Relaxed structures from a DFT study of these cases:
- MoO2Br2 adsorbed on a full inhibitor layer of butanethiol (bound by BuSH → C4H9S* + ½ H2; 5.9 per nm²) on bare Mo(110)
- the reaction MoO2Br2 → MoO2Br* + Br* at a full inhibitor layer of butanethiol (bound by BuSH → C4H9S* + ½ H2; 5.9 per nm²) on bare Mo(110)
- the reaction [C4H9S]* + MoO2Br2 → Br* + [C4H9S]MoO2Br* at a full inhibitor layer of butanethiol (bound by BuSH → C4H9S* + ½ H2; 5.9 per nm²) on bare Mo(110)
- the reaction MoO2Br2 → MoOBr2* + O* at a full inhibitor layer of butanethiol (bound by BuSH → C4H9S* + ½ H2; 5.9 per nm²) on bare Mo(110)
- MoO2Br2 adsorbed on a full inhibitor layer of butanethiol (bound by BuSH → C4H9S* + ½ H2; 5.9 per nm²), less one molecule per cell, on bare Mo(110)
- the reaction MoO2Br2 → MoOBr2* + O* at a full inhibitor layer of butanethiol (bound by BuSH → C4H9S* + ½ H2; 5.9 per nm²), less one molecule per cell, on bare Mo(110)
- the reaction [C4H9S]* + MoO2Br2 → Br* + [C4H9S]MoO2Br at a full inhibitor layer of butanethiol (bound by BuSH → C4H9S* + ½ H2; 5.9 per nm²), less one molecule per cell, on bare Mo(110)

They can include metastable forms and reference structures, such as a clean host or a free molecule. Learned potentials proposed many of the starting structures, and made any amorphous part.

A slab (Br2C36H81Mo89O2S9), relaxed in r2SCAN+rVV10 with the first 44 atoms held:
219
Lattice="12.9631 0 0 -6.1003 11.8623 0 0 0 32.5" pbc="T T F"
Mo 6.482 0 6
Mo 9.15 0.539 6
Mo 11.819 1.078 6
Mo 1.525 1.618 6
Mo 4.194 2.157 6
Mo 6.863 2.696 6
Mo 9.532 3.235 6
Mo -0.762 3.774 6
Mo 1.906 4.314 6
Mo 4.575 4.853 6
Mo 7.244 5.392 6
Mo -3.05 5.931 6
Mo -0.381 6.47 6
Mo 2.288 7.01 6
Mo 4.957 7.549 6
Mo 7.625 8.088 6
Mo -2.669 8.627 6
Mo 0 9.166 6
Mo 2.669 9.706 6
Mo 5.338 10.245 6
Mo -4.957 10.784 6
Mo -2.288 11.323 6
Mo 0 0 8.223
Mo 2.669 0.539 8.223
Mo 5.338 1.078 8.223
Mo 8.007 1.618 8.223
Mo 10.676 2.157 8.223
Mo 0.381 2.696 8.223
Mo 3.05 3.235 8.223
Mo 5.719 3.774 8.223
Mo 8.388 4.314 8.223
Mo -1.906 4.853 8.223
Mo 0.763 5.392 8.223
Mo 3.431 5.931 8.223
Mo 6.1 6.47 8.223
Mo 8.769 7.01 8.223
Mo -1.525 7.549 8.223
Mo 1.144 8.088 8.223
Mo 3.813 8.627 8.223
Mo 6.482 9.166 8.223
Mo -3.813 9.706 8.223
Mo -1.144 10.245 8.223
Mo 1.525 10.784 8.223
Mo 4.194 11.323 8.223
Mo 7.659 8.069 10.323
Mo 9.133 0.535 10.447
Mo 4.197 2.168 10.432
Mo 6.859 2.731 10.443
Mo 1.862 4.319 10.431
Mo -0.439 6.485 10.43
Mo 0.016 9.16 10.421
Mo 5.322 10.252 10.417
Mo -2.309 11.347 10.386
Mo 0.411 11.84 10.412
Mo 1.525 1.611 10.545
Mo 9.549 3.249 10.472
Mo -0.758 3.749 10.452
Mo 4.543 4.831 10.453
Mo 7.235 5.378 10.499
Mo -3.029 5.939 10.472
Mo 2.302 6.995 10.456
Mo 4.955 7.519 10.475
Mo -2.67 8.632 10.48
Mo 2.678 9.728 10.46
Mo -4.926 10.827 10.478
Mo 11.842 1.073 10.554
Mo 6.666 9.098 12.409
Mo 5.39 1.01 12.477
Mo 0.775 5.406 12.528
Mo 1.14 8.062 12.525
Mo -1.143 10.26 12.519
Mo 8.043 1.578 12.574
Mo 10.611 2.151 12.59
Mo 3.089 3.308 12.58
Mo 6.046 6.379 12.592
Mo 2.709 0.588 12.749
Mo 8.34 4.327 12.656
Mo -1.886 4.849 12.726
Mo 8.68 7.113 12.651
Mo -1.479 7.619 12.724
Mo 3.83 8.625 12.656
Mo -3.691 9.822 12.671
Mo 1.477 10.738 12.745
Mo 5.771 3.721 12.751
Mo 3.397 5.916 12.798
Mo 4.179 11.247 12.805
Mo 6.782 11.788 12.794
Mo 0.418 2.753 13.032
O 6.974 7.625 13.911
S 4.31 2.098 14.286
S -2.789 6.418 14.336
S 0.017 9.305 14.37
O 5.499 11.223 14.43
S 8.647 0.265 14.488
S -1.499 3.275 14.524
S 1.726 4.489 14.508
Mo 5.627 9.328 14.53
S 1.135 1.001 14.575
S 4.073 7.39 14.746
S 7.178 3.848 14.806
Br -3.842 9.628 15.214
H 7.039 6.124 15.745
H 1.913 7.576 15.788
H 9.518 3.074 15.85
H 5.552 5.224 15.931
H -0.313 11.076 15.881
H 10.614 1.695 16.047
H -0.088 4.785 16.008
C 6.638 5.148 16.021
H -1.564 9.861 16.017
C -0.482 10.006 16.01
C 4.064 2.541 16.053
C 10.552 2.782 16.057
H 4.363 3.589 16.101
C -3.23 6.39 16.11
C 2.924 7.822 16.109
H 2.983 2.487 16.168
C 0.976 4.958 16.172
H 8.819 6.985 16.16
H 2.982 8.909 16.167
H 6.585 11.787 16.175
C 8.355 0.332 16.334
C 0.452 0.725 16.283
H 9.498 5.345 16.307
H 1.137 6.03 16.256
H 8.255 1.401 16.537
H -0.073 1.66 16.47
H 1.28 11.737 16.489
H -2.004 7.983 16.777
H 5.855 1.692 16.882
H -1.226 6.411 16.878
H 3.483 10.511 16.916
C -2.172 6.937 17.036
H 10.372 0.167 17.117
H 4.422 0.674 17.056
C 4.78 1.708 17.092
Br 6.165 9.17 17.107
H -4.2 11.312 17.221
C 3.299 11.542 17.221
H 1.224 3.163 17.338
H -1.896 4.447 17.327
H 0.025 8.363 17.301
C 0.161 9.447 17.257
H 1.237 9.622 17.255
C 1.424 0.416 17.401
C 11.072 3.357 17.359
C 1.493 4.222 17.39
H 2.584 4.253 17.417
C 7.047 4.707 17.417
H 3.118 6.116 17.412
C 3.394 7.172 17.398
H 4.484 7.209 17.407
H 2.216 1.165 17.458
H -0.851 3.06 17.51
H 8.135 4.741 17.507
H 6.778 3.652 17.556
H 8.476 7.92 18.249
H -1.572 10.112 18.334
H 9.209 3.173 18.432
H 4.812 3.371 18.449
H 6.643 6.598 18.365
H 10.245 1.77 18.506
C 4.517 2.318 18.473
C 10.251 2.857 18.544
H 5.348 5.44 18.51
C 6.438 5.537 18.539
C -2.615 6.828 18.499
H 3.109 8.945 18.541
C -0.484 10.117 18.47
H -0.194 11.171 18.467
H 6.729 11.496 18.641
C 0.666 0.374 18.726
H 3.44 2.319 18.662
H -0.131 4.8 18.694
C 0.961 4.826 18.69
H 9.912 5.837 18.665
H 1.236 5.882 18.728
H 1.814 7.792 18.744
C 2.899 7.88 18.652
C 2.842 11.57 18.684
H 2.016 10.868 18.803
H 8.522 0.692 18.919
H 0.179 1.343 18.899
C -3.617 7.899 18.907
H -3.163 8.89 18.859
H -1.732 6.878 19.144
H 4.465 10.313 19.405
H 6.301 1.555 19.451
C 5.224 1.622 19.627
H 10.802 0.16 19.718
C 3.947 11.234 19.68
H 4.845 0.61 19.774
H -0.41 8.438 19.842
C -0.141 9.496 19.817
H -4.082 10.903 19.759
C 1.564 0.024 19.904
H 1.231 3.054 19.92
C 10.784 3.289 19.904
C 1.499 4.113 19.924
C 6.954 5.115 19.907
C 3.578 7.375 19.917
H 4.654 7.555 19.866
H -3.974 7.743 19.928
H 2.372 0.751 20.022
H 2.589 4.173 19.967
H -2.148 4.375 20.007
H 8.036 5.255 19.979
H 0.925 9.567 20.042
H -1.167 2.912 20.066
H 6.748 4.057 20.097
H 3.427 6.3 20.051
H 5.072 2.17 20.56
H -0.684 9.994 20.624
H 10.153 2.898 20.705
H 6.491 5.695 20.708
H 3.541 11.114 20.687
H 1.103 4.554 20.842
H 3.191 7.879 20.806
H -5.099 11.858 20.84

A slab (C36H81Mo88S9), relaxed in r2SCAN+rVV10 with the first 44 atoms held:
214
Lattice="12.9631 0 0 -6.1003 11.8623 0 0 0 27.5" pbc="T T F"
Mo 6.482 0 6
Mo 9.15 0.539 6
Mo 11.819 1.078 6
Mo 1.525 1.618 6
Mo 4.194 2.157 6
Mo 6.863 2.696 6
Mo 9.532 3.235 6
Mo -0.762 3.774 6
Mo 1.906 4.314 6
Mo 4.575 4.853 6
Mo 7.244 5.392 6
Mo -3.05 5.931 6
Mo -0.381 6.47 6
Mo 2.288 7.01 6
Mo 4.957 7.549 6
Mo 7.625 8.088 6
Mo -2.669 8.627 6
Mo 0 9.166 6
Mo 2.669 9.706 6
Mo 5.338 10.245 6
Mo -4.957 10.784 6
Mo -2.288 11.323 6
Mo 0 0 8.223
Mo 2.669 0.539 8.223
Mo 5.338 1.078 8.223
Mo 8.007 1.618 8.223
Mo 10.676 2.157 8.223
Mo 0.381 2.696 8.223
Mo 3.05 3.235 8.223
Mo 5.719 3.774 8.223
Mo 8.388 4.314 8.223
Mo -1.906 4.853 8.223
Mo 0.763 5.392 8.223
Mo 3.431 5.931 8.223
Mo 6.1 6.47 8.223
Mo 8.769 7.01 8.223
Mo -1.525 7.549 8.223
Mo 1.144 8.088 8.223
Mo 3.813 8.627 8.223
Mo 6.482 9.166 8.223
Mo -3.813 9.706 8.223
Mo -1.144 10.245 8.223
Mo 1.525 10.784 8.223
Mo 4.194 11.323 8.223
Mo 9.149 0.54 10.441
Mo 11.801 1.105 10.41
Mo 6.838 2.718 10.421
Mo 4.56 4.862 10.437
Mo 7.25 5.367 10.433
Mo 9.897 5.935 10.44
Mo -2.667 8.617 10.439
Mo 2.664 9.725 10.397
Mo 5.357 10.219 10.438
Mo -4.949 10.78 10.448
Mo 6.476 0.006 10.481
Mo 1.551 1.617 10.457
Mo 4.174 2.162 10.477
Mo 9.56 3.249 10.486
Mo -0.761 3.774 10.467
Mo 1.905 4.35 10.458
Mo -0.412 6.459 10.469
Mo 2.278 7.006 10.477
Mo 4.966 7.54 10.458
Mo 7.604 8.091 10.45
Mo 0.022 9.166 10.468
Mo -2.281 11.322 10.477
Mo 12.959 0.003 12.511
Mo 8.035 1.623 12.535
Mo 4.212 11.29 12.548
Mo 5.401 1.021 12.638
Mo 0.39 2.718 12.568
Mo 3.13 3.207 12.64
Mo 5.749 3.741 12.64
Mo 6.107 6.466 12.579
Mo 8.739 6.979 12.579
Mo -1.505 7.57 12.614
Mo 1.157 8.108 12.565
Mo 3.829 8.625 12.567
Mo -3.759 9.694 12.574
Mo -1.168 10.193 12.625
Mo 10.679 2.132 12.739
Mo 8.349 4.313 12.659
Mo -1.921 4.87 12.745
Mo 0.827 5.391 12.686
Mo 3.405 5.948 12.715
Mo 1.558 10.753 12.712
Mo 2.584 0.535 12.778
Mo 6.508 9.219 12.774
S 9.32 0.709 14.352
S -1.041 3.37 14.437
S 5.199 7.835 14.367
S -5.107 10.777 14.378
S -2.798 6.5 14.467
S -0.091 11.313 14.483
S 3.474 1.912 14.656
S 7.079 3.568 14.665
S 2.025 5.713 14.799
H 0.593 7.583 15.339
H 2.284 8.068 15.372
C 1.589 7.283 15.686
H 1.985 3.404 15.807
H 7.379 5.672 15.845
H -2.515 8.461 15.781
H 0.008 0.43 15.901
H -1.951 11.002 15.95
H 5.734 5.023 16.043
C -2.332 7.41 16.018
H 7.781 0.874 16.119
C 8.861 1.024 16.108
C 2.426 2.449 16.094
C 6.799 4.77 16.055
C 4.788 8.088 16.148
H 4.255 9.044 16.145
H -0.757 9.698 16.123
C -0.888 10.78 16.075
C -5.77 11.258 16.055
H 1.625 1.723 16.237
H 9.035 2.087 16.247
C -1.616 3.274 16.194
H 10.308 3.611 16.154
H -1.258 7.261 16.156
H 6.297 10.648 16.186
H 4.074 7.294 16.369
H 11.372 2.212 16.453
H 6.739 8.71 16.847
H -0.916 5.159 16.923
H 10.642 0.2 17.014
H -3.887 11.687 16.986
H 5.76 0.703 17.123
H 4.177 3.207 17.065
H 0.257 3.867 17.062
H 8.787 7.173 17.091
H 3.136 11.011 17.082
C 9.556 0.194 17.163
C -0.805 4.098 17.168
C -3.111 6.964 17.238
C 1.609 7.073 17.194
C 5.902 8.084 17.17
C -4.807 11.139 17.214
C 3.299 2.602 17.328
H 8.278 3.84 17.303
H 6.295 7.074 17.286
C -0.294 11.481 17.279
H 6.684 3.127 17.431
C 7.21 4.088 17.351
H -3.021 5.878 17.367
H -4.514 10.092 17.362
H 0.764 11.217 17.369
H 0.811 6.38 17.479
H 2.544 6.579 17.487
H 3.685 1.624 17.643
H 0.532 8.869 17.648
H 2.271 9.056 17.68
C 1.457 8.378 17.964
H 2.227 4.257 18.15
H 0.305 0.854 18.282
H -2.807 8.75 18.397
H 4.999 9.626 18.35
H -2.086 11.323 18.444
C 9.215 0.754 18.545
C 2.558 3.267 18.481
H -1.5 7.597 18.503
C -2.595 7.679 18.486
C 5.331 8.592 18.494
C -5.45 11.695 18.485
H 8.129 0.866 18.623
H 9.622 1.768 18.618
C -1.261 3.836 18.603
C 6.959 4.907 18.61
H 5.903 5.206 18.649
H 7.536 5.834 18.558
C -1.019 11.121 18.571
H 1.647 2.7 18.706
H 10.618 3.997 18.668
H 4.424 8.023 18.728
H 6.614 11.113 18.704
H -1.103 2.776 18.837
H -0.938 10.044 18.751
H -0.725 5.76 19.432
H 7.254 8.971 19.421
H 2.419 0.506 19.543
H 4.315 3.965 19.541
C 1.446 8.185 19.474
H 5.593 1.097 19.597
H 0.521 4.535 19.629
C -0.556 4.702 19.637
C 3.399 3.405 19.742
C 6.294 8.512 19.667
H 3.227 10.752 19.652
C -4.531 11.701 19.698
H 4.717 11.694 19.684
C 3.627 11.769 19.701
C 5.61 0.019 19.779
C -3.165 7.143 19.792
H 0.614 7.549 19.784
H 2.366 7.705 19.818
H 8.391 3.871 19.862
C 7.334 4.151 19.877
H -2.989 6.069 19.887
H 8.723 7.305 19.852
H 6.484 7.474 19.947
H -4.134 10.703 19.902
H 6.753 3.23 19.973
H 1.348 9.137 20.001
H 0.543 11.602 19.999
H 3.691 2.427 20.133
H 2.855 3.927 20.533
H 5.895 9.026 20.545
H 1.041 0.177 20.591
H -0.922 4.498 20.646
H 9.438 0.334 20.663
H -2.706 7.633 20.653
H -1.087 11.682 20.673
H 7.162 4.751 20.774

A slab (Br2C36H81Mo89O2S9), relaxed in r2SCAN+rVV10 with the first 44 atoms held:
219
Lattice="12.9631 0 0 -6.1003 11.8623 0 0 0 32.5" pbc="T T F"
Mo 6.482 0 6
Mo 9.15 0.539 6
Mo 11.819 1.078 6
Mo 1.525 1.618 6
Mo 4.194 2.157 6
Mo 6.863 2.696 6
Mo 9.532 3.235 6
Mo -0.762 3.774 6
Mo 1.906 4.314 6
Mo 4.575 4.853 6
Mo 7.244 5.392 6
Mo -3.05 5.931 6
Mo -0.381 6.47 6
Mo 2.288 7.01 6
Mo 4.957 7.549 6
Mo 7.625 8.088 6
Mo -2.669 8.627 6
Mo 0 9.166 6
Mo 2.669 9.706 6
Mo 5.338 10.245 6
Mo -4.957 10.784 6
Mo -2.288 11.323 6
Mo 0 0 8.223
Mo 2.669 0.539 8.223
Mo 5.338 1.078 8.223
Mo 8.007 1.618 8.223
Mo 10.676 2.157 8.223
Mo 0.381 2.696 8.223
Mo 3.05 3.235 8.223
Mo 5.719 3.774 8.223
Mo 8.388 4.314 8.223
Mo -1.906 4.853 8.223
Mo 0.763 5.392 8.223
Mo 3.431 5.931 8.223
Mo 6.1 6.47 8.223
Mo 8.769 7.01 8.223
Mo -1.525 7.549 8.223
Mo 1.144 8.088 8.223
Mo 3.813 8.627 8.223
Mo 6.482 9.166 8.223
Mo -3.813 9.706 8.223
Mo -1.144 10.245 8.223
Mo 1.525 10.784 8.223
Mo 4.194 11.323 8.223
Mo 9.155 0.546 10.428
Mo 11.8 1.122 10.418
Mo 6.835 2.702 10.415
Mo 1.919 4.312 10.431
Mo 4.538 4.844 10.409
Mo 7.255 5.365 10.442
Mo -0.383 6.473 10.425
Mo 2.309 7.005 10.425
Mo 7.62 8.103 10.438
Mo -2.677 8.643 10.409
Mo 2.671 9.715 10.427
Mo 5.344 10.214 10.448
Mo -4.972 10.79 10.425
Mo 1.551 1.64 10.492
Mo 4.181 2.122 10.48
Mo 9.541 3.252 10.539
Mo -0.756 3.785 10.505
Mo 9.912 5.921 10.475
Mo 4.986 7.557 10.459
Mo -0.011 9.162 10.455
Mo -2.301 11.342 10.489
Mo 0.374 11.847 10.489
Mo -0.007 0.018 12.512
Mo 5.681 3.747 12.51
Mo 3.477 5.947 12.537
Mo 8.763 6.896 12.539
Mo 4.229 11.276 12.537
Mo 8.035 1.559 12.574
Mo 0.334 2.709 12.603
Mo 6.088 6.461 12.58
Mo 1.279 8.102 12.562
Mo 1.542 10.726 12.62
Mo 2.573 0.518 12.734
Mo 0.795 5.487 12.677
Mo -1.482 7.569 12.661
Mo 6.597 9.223 12.745
Mo -3.744 9.57 12.652
Mo -1.178 10.276 12.661
Mo 5.433 1.03 12.766
Mo 10.652 2.103 12.76
Mo 3.034 3.222 12.796
Mo 8.243 4.239 12.778
Mo 3.896 8.629 12.766
Mo -1.874 4.894 12.889
O -0.648 6.218 13.962
O -2.213 9.027 14.016
S -5.093 10.761 14.347
S 9.373 0.624 14.362
S 2.369 4.975 14.435
S 6.761 3 14.491
S -1.099 3.239 14.511
S 9.313 5.622 14.498
S 5.546 7.873 14.464
Mo -0.163 8.812 14.52
S 3.418 1.74 14.693
S -0.09 11.216 14.731
Br 2.326 8.65 15.067
H 5.101 3.984 15.931
H 6.609 4.922 15.916
H 7.973 6.954 15.904
H -3.3 7.507 15.881
H 1.805 2.921 16.026
C 6.188 3.919 16.022
H 1.313 6.382 15.996
C 9.011 6.643 16.026
H 1.5 1.195 16.077
C 1.769 5.403 16.132
H 6.415 10.142 16.103
C 7.241 10.848 16.09
C 9.016 0.905 16.154
H 7.927 0.955 16.186
C 2.275 1.952 16.163
C -1.56 3.669 16.249
H 10.314 3.73 16.231
C 5.039 8.124 16.221
H 6.818 11.854 16.169
H 4.726 0.502 16.339
H 0.954 4.703 16.332
H 4.129 7.536 16.303
H 4.742 9.174 16.283
H -1.833 10.643 16.297
C -0.998 11.346 16.342
H 9.408 1.901 16.365
H -1.169 4.682 16.372
H 3.725 5.85 16.938
Br -0.76 7.831 16.892
H 2.955 10.772 16.948
H 4.523 11.571 16.966
H 11.529 1.703 17.077
H -4.306 9.555 17.069
H -3.86 11.242 17.082
C 3.449 11.733 17.125
C -4.712 10.567 17.177
H 6.201 2.207 17.307
H 0.026 2.645 17.261
C -1.062 2.707 17.304
H 7.717 3.084 17.275
C 6.63 3.216 17.288
C 2.775 5.415 17.263
H 6.231 6.692 17.291
C 5.971 7.754 17.344
H 6.902 8.318 17.276
H 0.547 10.205 17.318
H 3.906 2.525 17.441
H -2.657 5.627 17.392
C 9.277 5.979 17.363
C 3.026 1.873 17.486
H 8.626 5.108 17.497
C -0.078 11.08 17.518
H 6.693 0.07 17.643
H 3.414 0.867 17.645
H 3.014 4.397 17.569
H 2.296 7.278 18.223
C 2.191 6.209 18.439
H -3.183 7.799 18.361
H 1.113 6.051 18.475
C 9.087 6.966 18.514
H 8.083 7.379 18.479
C -5.369 10.742 18.545
C 9.3 0.344 18.559
H 1.749 3.23 18.552
C 6.239 3.95 18.566
H 5.158 4.125 18.575
H 6.704 4.941 18.57
H 4.289 7.522 18.632
H 4.963 9.116 18.649
H 6.764 10.04 18.631
H -1.62 10.087 18.62
H -5.827 11.738 18.588
H 8.23 0.514 18.699
H 9.77 1.319 18.691
C 2.187 2.243 18.705
C -1.497 3.108 18.72
H 10.387 3.301 18.723
H -0.905 5.209 18.674
C 5.237 8.058 18.651
H 1.345 1.552 18.795
C -0.847 10.838 18.812
H -1.361 11.758 19.111
C -0.773 4.318 19.292
H 11.626 2.253 19.387
H 0.295 4.129 19.381
H 3.234 10.271 19.54
H 4.785 11.122 19.568
C 3.702 11.255 19.633
H 0.55 9.428 19.657
H -3.978 9.557 19.71
C -4.417 10.557 19.715
H -3.595 11.272 19.667
H 6.2 2.189 19.831
H 7.747 3.037 19.827
C 6.662 3.18 19.81
H 3.883 5.825 19.772
C 2.791 5.857 19.795
C 9.319 6.352 19.886
C 5.971 7.725 19.942
C 0.051 10.358 19.943
C 2.991 2.243 19.999
H 3.806 2.967 19.955
H 8.73 5.439 20.02
H -2.595 6.101 20.031
H 6.258 6.671 19.982
H 2.45 4.875 20.127
H 6.88 8.315 20.065
H 3.434 1.265 20.197
H 0.822 11.094 20.181
H -1.144 4.549 20.292
H 2.496 6.582 20.556
H 3.474 11.636 20.63
H 6.379 3.702 20.727
H 9.032 7.045 20.68
H -4.929 10.697 20.67
H 5.328 7.924 20.802
H 2.364 2.499 20.856
H -0.52 10.166 20.854

A slab (Br2C36H81Mo89O2S9), relaxed in r2SCAN+rVV10 with the first 44 atoms held:
219
Lattice="12.9631 0 0 -6.1003 11.8623 0 0 0 32.5" pbc="T T F"
Mo 6.482 0 6
Mo 9.15 0.539 6
Mo 11.819 1.078 6
Mo 1.525 1.618 6
Mo 4.194 2.157 6
Mo 6.863 2.696 6
Mo 9.532 3.235 6
Mo -0.762 3.774 6
Mo 1.906 4.314 6
Mo 4.575 4.853 6
Mo 7.244 5.392 6
Mo -3.05 5.931 6
Mo -0.381 6.47 6
Mo 2.288 7.01 6
Mo 4.957 7.549 6
Mo 7.625 8.088 6
Mo -2.669 8.627 6
Mo 0 9.166 6
Mo 2.669 9.706 6
Mo 5.338 10.245 6
Mo -4.957 10.784 6
Mo -2.288 11.323 6
Mo 0 0 8.223
Mo 2.669 0.539 8.223
Mo 5.338 1.078 8.223
Mo 8.007 1.618 8.223
Mo 10.676 2.157 8.223
Mo 0.381 2.696 8.223
Mo 3.05 3.235 8.223
Mo 5.719 3.774 8.223
Mo 8.388 4.314 8.223
Mo -1.906 4.853 8.223
Mo 0.763 5.392 8.223
Mo 3.431 5.931 8.223
Mo 6.1 6.47 8.223
Mo 8.769 7.01 8.223
Mo -1.525 7.549 8.223
Mo 1.144 8.088 8.223
Mo 3.813 8.627 8.223
Mo 6.482 9.166 8.223
Mo -3.813 9.706 8.223
Mo -1.144 10.245 8.223
Mo 1.525 10.784 8.223
Mo 4.194 11.323 8.223
Mo 1.523 1.615 10.448
Mo 9.543 3.249 10.412
Mo -0.8 3.803 10.376
Mo 7.222 5.411 10.435
Mo 9.88 5.971 10.42
Mo -0.381 6.479 10.415
Mo 4.939 7.571 10.413
Mo 0.029 9.142 10.449
Mo 2.651 9.724 10.379
Mo -2.255 11.287 10.379
Mo 9.188 0.543 10.453
Mo 11.835 1.089 10.49
Mo 4.195 2.146 10.465
Mo 6.85 2.694 10.478
Mo 1.906 4.313 10.531
Mo 4.538 4.857 10.47
Mo 2.282 6.972 10.477
Mo 7.593 8.1 10.468
Mo -2.671 8.619 10.476
Mo 5.36 10.26 10.481
Mo -4.972 10.766 10.516
Mo 0.381 11.841 10.506
Mo 2.896 0.4 12.5
Mo 8.061 1.605 12.524
Mo -1.848 4.884 12.473
Mo 3.793 8.683 12.512
Mo 0.186 2.783 12.555
Mo 6.201 6.399 12.635
Mo 1.126 8.061 12.56
Mo -3.859 9.619 12.643
Mo 4.13 11.285 12.614
Mo 5.643 3.74 12.657
Mo 8.423 4.319 12.653
Mo 0.788 5.386 12.726
Mo 3.501 6.048 12.729
Mo 8.846 6.976 12.653
Mo -1.509 7.537 12.692
Mo -1.217 10.176 12.681
Mo 1.535 10.812 12.748
Mo -6.001 11.831 12.733
Mo 5.424 1.122 12.793
Mo 3.006 3.201 12.766
Mo 6.397 9.078 12.754
Mo 10.645 2.134 12.93
O 7.105 0.562 14.018
O 8.911 2.8 14.027
S 1.527 1.614 14.075
S -1.124 3.75 14.434
S 4.721 7.673 14.448
Mo 6.931 2.671 14.55
S 2.364 4.884 14.475
S 0.406 9.425 14.454
S 6.988 5.045 14.576
S 7.538 10.217 14.557
S 10.836 0.471 14.743
S -2.759 6.891 14.685
Br -1.968 11.687 14.689
H -2.616 9.129 15.676
H 2.804 8.095 15.822
H 8.664 0.336 15.87
C 1.223 1.796 15.872
H 7.198 6.983 15.939
H 3.935 9.436 15.883
H 0.18 1.488 15.982
H 1.282 2.874 16.004
C -2.894 8.137 16.035
C 3.852 8.351 15.988
H 0.312 11.256 15.965
C 9.617 0.809 16.112
H 9.465 1.892 16.127
H 10.409 4.482 16.138
C 0.174 10.189 16.146
C -1.473 4.331 16.166
H -1.014 5.32 16.159
C 6.987 5.941 16.186
H 5.786 9.924 16.163
C 2.171 5.261 16.281
H -3.953 8.157 16.276
C 6.789 10.324 16.275
H 2.258 6.344 16.37
H -0.876 10.009 16.373
H 6.686 11.398 16.421
H 1.13 5.002 16.494
H 5.945 5.864 16.493
H 2.133 -0.001 16.611
H 3.188 1.397 16.643
C 2.158 1.072 16.811
Br 5.969 2.196 16.876
H 3.096 3.455 17.002
H 4.146 4.82 17.036
H -1.012 7.847 17.049
H 8.057 4.294 17.081
C 3.108 4.526 17.212
H 8.878 5.849 17.205
C -2.079 7.675 17.232
H 2.059 10.029 17.164
C 7.899 5.365 17.254
H -2.188 6.595 17.336
H 4.367 6.726 17.284
C 4.413 7.815 17.292
C 1.016 9.742 17.312
C 10.199 0.326 17.428
H -0.012 3.27 17.369
C -1.064 3.549 17.394
H 5.473 8.069 17.367
H 7.501 8.613 17.388
H 0.988 8.653 17.425
H 11.257 0.61 17.483
H 11.327 2.623 17.47
C 7.512 9.705 17.453
H -4.401 10.003 17.459
H 4.096 11.094 17.457
C 1.803 1.327 18.272
H 0.451 11.505 18.4
H 0.761 1.049 18.461
H 1.862 2.397 18.48
H -0.643 5.302 18.549
H 2.639 7.994 18.486
C -2.515 8.313 18.544
C 3.683 8.307 18.539
H -2.47 9.404 18.458
H 3.66 9.399 18.548
H 9.477 1.97 18.608
C -1.288 4.419 18.63
H -2.316 4.794 18.627
H 6.322 4.99 18.624
C 7.262 5.55 18.629
H -0.611 10.151 18.647
C 0.445 10.422 18.564
H 8.441 0.572 18.659
C 9.492 0.874 18.662
C 2.702 4.784 18.663
H -3.569 8.071 18.71
H 5.788 9.857 18.725
H 1.673 4.432 18.805
H 2.659 5.862 18.84
H 6.992 6.603 18.768
C 6.846 10.126 18.765
H 6.862 11.214 18.842
H 3.78 0.866 19.017
H -3.422 11.359 19.023
C 2.743 0.571 19.2
H 3.697 3.053 19.516
H -0.627 7.939 19.543
H 4.629 4.53 19.626
H 8.428 4.041 19.655
C 3.617 4.127 19.686
C -1.697 7.847 19.74
C 8.127 5.084 19.789
C 4.294 7.803 19.839
C 10.179 0.427 19.948
C -1.018 3.705 19.946
H 9.033 5.688 19.876
H 4.332 6.713 19.868
C 1.149 10.09 19.871
H 2.182 10.434 19.872
H 11.217 0.769 19.973
H -0.024 3.25 19.958
H -1.897 6.799 19.968
H 5.313 8.164 19.969
H 7.483 8.435 19.986
C 7.479 9.528 20.016
H 4.106 11.2 20.028
H 11.215 2.914 20.118
H 1.162 9.015 20.064
H -4.45 9.851 20.137
H 2.514 0.753 20.252
H -1.923 8.432 20.635
H 3.253 4.287 20.703
H 7.589 5.157 20.737
H 3.71 8.14 20.698
H 0.641 10.57 20.711
H 9.674 0.814 20.835
H -1.077 4.398 20.788
H 6.929 9.831 20.909
